| formula | symmetry | functional | result |
|---|---|---|---|
| ScK2Cl5 | Pnma | r2SCAN+rVV10 | nearest-neighbour Sc–Cl distance 2.39 Å; nearest-neighbour K–Cl distance 3.05 Å |
| C20H20N10NiO2S4 | P-1 | r2SCAN+rVV10 shifted to the HSE06 gap | direct absorption onset at α = 1 μm⁻¹ 3.17 eV; calculated onset–gap separation (E_onset − E_gap) 0.17 eV; direct absorption onset at α = 10 μm⁻¹ 3.31 eV; coefficient of direct absorption for 589 nm light 0.00 per μm; ideal solar cell efficiency η (thickness L = 0.5 μm, direct absorption) 2.0 % |
| V2BaAs2 | I4/mmm | r2SCAN meta-GGA | resistivity–mean free path product along the worst axis 63.6 ×10⁻¹⁶ Ω m² |
| Al2ZnSc3 | P4/mmm | r2SCAN meta-GGA | ε″ (interband, 0.5 eV) 18; ε″ (interband, 0.75 eV) 12; ε″ (interband, 1 eV) 17; ε″ (interband, 1.25 eV) 22; ε″ (interband, 1.5 eV) 34; ε″ (interband, 2 eV) 27 |